DFT results

HSE06 on r²SCAN geometries gives an O atom (bonded to 1 In and 2 Ga; 3.36 Å from the defect) at interstitial H (charge +1; as a hydroxyl; nearest metals Ga at 2.4 Å, In at 2.7 Å, Ga at 3.3 Å, Zn at 3.5 Å and Ga at 3.7 Å) in amorphous InGaZnO4 of low density (4.75 g/cm³) (remark: such values missed their lab check; a learned potential made the glass) a ¹⁷O quadrupolar coupling constant C_Q of 6.11 MHz.